DFT results

According to r²SCAN, a neutral missing Zn atom in inverse spinel Zn2SnO4 in P4122, No. 91 has a vacancy-induced change in total magnetic moment of 1.96 Bohr magnetons. According to r²SCAN, a neutral S vacancy in osarsite (OsAsS) in P21/c has a vacancy-induced change in total magnetic moment of 0.00 Bohr magnetons.